First-principles data

Q: What does HSE06-D3(BJ) give for the band of the O-H stretch of hydrogen-bonded OH bonded to Si (the lower in wavenumber of 2 such; one mode per cell) on OH-terminated amorphous SiO₂ (4.1 OH nm⁻²) (supercell cross-section 1.5 nm²) (remark: not checked against measurements; one small patch, and a learned potential made the glass)?
A: The I_IR per cell (E ⊥ surface) is 0.1 km/mol.

Task: estimate the ωB97X-D3(BJ) result for gaseous dmamp (name: 1-dimethylamino-2-methyl-2-propoxyl radical).
Answer: C–O bond length 1.350 Å

Task: estimate the LC-ωPBE-D3(BJ)/SMD//B3LYP-D4 result for Ge(OGeH₃)(OH)₂–OGeH₃ + H2O (aqueous Ge–O cleavage, GeO₂ cluster model) (in pure water, 3 extra waters treated explicitly, associative pathway other than the most favorable one found) (remark: this method missed its lab check).
Answer: Gibbs free energy barrier at 25 °C (largest rise from the reactants or any preceding minimum) 66.4 kJ mol⁻¹

Task: estimate the binary-encounter-Bethe (BEB) theory on Hartree-Fock orbitals with an ωB97M-V threshold result for gaseous NBr (name: nitrogen monobromide) (remark: not checked against measurements; its ionization threshold is unsure).
Answer: total electron-impact ionization cross section at 12 eV 0.162 Å², total electron-impact ionization cross section at 15 eV 0.815 Å², total electron-impact ionization cross section at 20 eV 2.05 Å², total electron-impact ionization cross section at 30 eV 3.70 Å², total electron-impact ionization cross section at 50 eV 5.04 Å² and total electron-impact ionization cross section at 70 eV 5.29 Å²

Q: What does optB88-vdW//rev-vdW-DF2 give for the reaction W((CH3)3CN)* → W(CH3C(CH2)(CH3)N)* + H* on W(110) (remark: this method puts whole depositions too far uphill; a bond is so stretched that an adsorbate may be little more than its pieces; a ligand is bound by another atom than usual)?
A: The energy of reaction with all species adsorbed separately is -0.15 eV.

Task: estimate the scalar-relativistic r²SCAN result for the isolated neutral B–P diatomic system (lowest electronic state found, interaction energy divided by the bare nuclear Coulomb repulsion) (remark: not checked against measurements).
Answer: screening function at r = 1.3 Å 0.00158, screening function at r = 1.4 Å -0.00142 and screening function at r = 1.5 Å -0.00354

Task: estimate the HSE06 hybrid DFT result for substitutional vanadium in silicon-I (charge -1, spin 1, about Td symmetry, nucleus: Si with 4 Si at 2.34 to 2.36 Å, 3.88 Å from the atom with the most spin, mean of 12 alike).
Answer: net spin within the atom's Voronoi cell 0.002 electrons, s-projected spin magnetization within the atom's PAW sphere 0.002 electrons, p-projected spin magnetization within the atom's PAW sphere 0.002 electrons and atomic d spin population ρ_d (PAW sphere) -0.001 electrons

Q: What does PBEsol on r²SCAN+rVV10 geometries give for a free-standing TiO₂(101) thin film (rutile, P42/mnm, 6 cation layers) (2×1 supercell, 5 H₂O adsorbed on each surface per 50 Å² cell) (remark: not checked against measurements; some molecules are loosely bound and turn easily; sensitive to the arrangement of H)?
A: The absolute difference in E_vac between the top and bottom surfaces is 0.25 eV.